Simulation summary

| Compound | Case | Functional | Remark | Result |
|---|---|---|---|---|
| amorphous InGaZnO_x (In/Ga/Zn molar ratio 5/1/6) | Zn atom (bonded to 4 O; 3.71 Å from the defect) at an O vacancy (charge +2; the missing O was bonded to 1 In and 3 Zn; nearest metals Zn at 2.2 Å, In at 2.3 Å, Zn at 2.3 Å, Zn at 2.9 Å and Zn at 3.7 Å) | DFT-r2SCAN | such values missed their lab check; a learned potential made the glass; includes a lasting rearrangement of the glass | quadrupole coupling C_Q of ⁶⁷Zn -21.1 MHz; field-gradient asymmetry η 0.62 |
| amorphous In-Zn-O with In:Zn = 1:3 | Zn atom (neighbours O at 1.95, 1.98 and 2.02 Å; H at 1.76 Å; nearest metal Zn at 2.90 Å; 1.76 Å from the defect) at an O vacancy holding two H (charge +2; as one H on metal and a hydroxyl; the missing O was bonded to 4 Zn; nearest metals Zn at 1.9 Å, Zn at 1.9 Å, Zn at 2.1 Å, Zn at 3.2 Å and Zn at 3.4 Å) | DFT-r2SCAN | such values missed their lab check; a learned potential made the glass | quadrupole coupling C_Q of ⁶⁷Zn 12.2 MHz; field-gradient asymmetry η 0.65 |
| amorphous InGaZnO_x (In/Ga/Zn molar ratio 2/1/3) | Zn atom (bonded to 4 O; to 5 O without the defect; 2.40 Å from the defect) at an O vacancy (charge +2; the missing O was bonded to 1 In, 1 Ga and 2 Zn; nearest metals Zn at 2.2 Å, Ga at 2.3 Å, Zn at 2.4 Å, In at 2.6 Å and Zn at 3.4 Å) | DFT-r2SCAN | such values missed their lab check; a learned potential made the glass | quadrupole coupling C_Q of ⁶⁷Zn 35.5 MHz; field-gradient asymmetry η 0.51 |
| amorphous Ga-Zn oxide (Ga:Zn = 1:1) | Zn atom (bonded to 3 O; to 4 O without the defect; 2.44 Å from the defect) at an O vacancy (charge +2; the missing O was bonded to 4 Zn; nearest metals Zn at 1.8 Å, Zn at 2.1 Å, Zn at 2.4 Å, Zn at 2.5 Å and Ga at 3.0 Å) | DFT-r2SCAN | such values missed their lab check; a learned potential made the glass | quadrupole coupling C_Q of ⁶⁷Zn 44.6 MHz; field-gradient asymmetry η 0.47 |
| amorphous In-Ga-Zn oxide (In:Ga:Zn = 1:3:6) | Zn atom (bonded to 4 O; 3.07 Å from the defect) at interstitial H (charge -1; as H on metal; nearest metals Zn at 1.6 Å, Zn at 1.8 Å, Ga at 2.5 Å, Zn at 3.1 Å and Zn at 3.3 Å) | DFT-r2SCAN | such values missed their lab check; a learned potential made the glass; usually not the lowest form at this charge | quadrupole coupling C_Q of ⁶⁷Zn 23.6 MHz; field-gradient asymmetry η 0.44 |
| amorphous Ga-Zn-O with Ga:Zn = 1:5 | Zn atom (bonded to 5 O; 3.73 Å from the defect) at an O vacancy (charge 0; the missing O was bonded to 2 Ga and 1 Zn; nearest metals Ga at 1.3 Å, Ga at 1.5 Å, Zn at 2.6 Å, Zn at 3.1 Å and Zn at 3.1 Å) | DFT-r2SCAN | such values missed their lab check; a learned potential made the glass | quadrupole coupling C_Q of ⁶⁷Zn 28.6 MHz; field-gradient asymmetry η 0.20 |
| amorphous Ga-Zn-O with Ga:Zn = 1:2 | Zn atom (bonded to 3 O; to 4 O without the defect; 3.26 Å from the defect) at an O vacancy (charge +2; the missing O was bonded to 3 Zn; nearest metals Zn at 1.8 Å, Zn at 1.9 Å, Ga at 3.0 Å, Ga at 3.1 Å and Ga at 3.2 Å) | LAK on r²SCAN geometries | such values missed their lab check; a learned potential made the glass; includes a lasting rearrangement of the glass | quadrupole coupling C_Q of ⁶⁷Zn 54.1 MHz |
| amorphous InGaZnO_x (In/Ga/Zn molar ratio 3/2/1) | Zn atom (bonded to 4 O; 2.98 Å from the defect) at an O vacancy holding one H (charge +1; as H on metal; the missing O was bonded to 1 In, 2 Ga and 1 Zn; nearest metals Ga at 1.8 Å, In at 2.0 Å, Ga at 2.6 Å, Zn at 3.1 Å and Ga at 3.2 Å) | DFT-r2SCAN | such values missed their lab check; a learned potential made the glass | quadrupole coupling C_Q of ⁶⁷Zn 38.8 MHz; field-gradient asymmetry η 0.44 |